1. (010) facet of YF3, ligand transfer F* + Hhfac → hfac* + HF, which hands hfac to a top Y atom (originally bonded to 8 F), 1.66 nm² cell: r2SCAN+rVV10 (remark: the product has a lower form) length of the newly formed O-Y bond in the product 2.42 angstrom